1. AlFeGe [P4/nmm]: TPSS (remark: doubtful: it includes the strain energy of another functional's geometry) heat of formation -0.26 eV per atom
2. NbTiC [P-3m1], P-3m1 site ordering, fraction of unlike pairs = 12%: SOGGA11 heat of formation -0.75 eV per atom